Calculated properties

According to HSE06, an O vacancy near the interface of Al2O3 on GaN(0001) (4.8 Å into the amorphous Al2O3 from interface 1, the Ga face, (0001), of GaN against Al2O3, at a site bonded to 3 Al) (remark: one site in one model; a metastable level; not converged with the cell's size; a lower structure may be missing; this method missed its lab check) has a transition level above valence band of GaN (+2/+1) of 2.52 eV, a transition level below conduction band of GaN (+2/+1) of 0.69 eV, a transition level above valence band of amorphous Al2O3 (+2/+1) of 3.45 eV and a transition level below conduction band of amorphous Al2O3 (+2/+1) of 1.99 eV.
At the TASK level, a Ga dangling bond (backed by three N) with added O near the interface of SiO2 on the polar faces of GaN (0.6 Å into the GaN from its (0001) gallium-face interface with SiO<sub>2</sub> (interface 1)) (remark: one site in one model; a metastable level in HSE06; a lower structure may be missing; the passivant also bonds to other atoms; the same calculation in HSE06 missed its lab check) shows a transition level above valence band of GaN (0/-1) of 0.38 eV.
At the TASK level, an N vacancy near the interface of Si3N4 on the polar faces of GaN (1.5 Å into the amorphous Si3N4 from interface 1, the Ga face, (0001), of GaN against Si3N4, at a site bonded to 1 Ga + 2 Si) (remark: one site in one model; a metastable level in HSE06; the defect moves or rebonds away from this site; the same calculation in HSE06 missed its lab check) shows a transition level above valence band of GaN (+1/0) of 2.08 eV and a transition level above valence band of GaN (0/-1) of 1.32 eV.
According to HSE06, a missing nitrogen atom near the interface of Al<sub>0.25</sub>Ga<sub>0.75</sub>N coherently grown on GaN(0001) (GaN side of interface 1, the Ga-face (0001) of GaN facing Al<sub>0.25</sub>Ga<sub>0.75</sub>N, 1.6 Å in, 4 Ga neighbours) (remark: one site in one model; this method missed its lab check) has a transition level above valence band of GaN (+3/+1) of 0.45 eV, a transition level below conduction band of GaN (+3/+1) of 2.76 eV, a transition level above valence band of Al0.25Ga0.75N (+3/+1) of 0.68 eV, a transition level below conduction band of Al0.25Ga0.75N (+3/+1) of 3.03 eV, a transition level above valence band of GaN (+1/0) of 3.08 eV and a transition level below conduction band of GaN (+1/0) of 0.13 eV.